{"formula": "BaMgAgGa", "sg": "R3m", "case": "+2.4% uniaxial strain along [0001]", "xc": "N12", "volume per atom [Å3/atom]": 28.0}
{"formula": "SnZrHfSe6", "sg": "P312", "xc": "TM", "remark": "doubtful: the gap is so narrow that the bands may be crossed or inverted", "computed lowest direct bandgap [eV]": 0.359}